With r2SCAN, we obtain for MoW5Ru2C2N2 (space group C2) a mean interatomic distance between molybdenum and its 3 nearest neighbouring atoms of 2.129 Å and a mean interatomic distance between tungsten and its 3 nearest neighbouring atoms of 2.109 Å.